Computed values

* BaFe2P2I2 (space group Immm), -0.5% uniaxial strain along [100]: PBEsol maximum first-shell P–neighbour separation r_max 2.091 Å, average transverse strain 0.200 %
* TaNbP2 (space group Imm2), +1% uniaxial strain along [010]: PBEsol maximum first-shell P–neighbour separation r_max 2.528 Å, average transverse strain -0.320 %
* InGaP2 (space group Cm), +0.75% uniaxial strain along [100]: PBE maximum first-shell P–neighbour separation r_max 2.571 Å, average transverse strain -0.179 %
* Ga3AlP2As2 (space group Pm), +1.6% biaxial strain in the (001) plane: PBE maximum first-shell P–neighbour separation r_max 2.440 Å, strain perpendicular to the (001) plane -0.764 %